Simulation summary

monoclinic CsH4AlO2F4 (C2/c), neutral H self-interstitial (H_i), 24-atom supercell by hybrid DFT (HSE06) (remark: doubtful) → largest spin moment on one atom 0.755 μB